DFT results

According to optPBE-vdW, Ba3NAs in P63/mmc has a CBM effective mass of 0.35 mₑ.

According to HISS, Sn3Ge2Si in I-4m2 has a CBM effective mass of 0.04 mₑ.

According to rev-vdW-DF2, orthorhombic HfAg2Cs2S4 in C222 has a CBM effective mass of 0.35 mₑ.

According to DFT-r2SCAN, rhombohedral Hg3CdBeS5 in R3m has a CBM effective mass of 0.09 mₑ.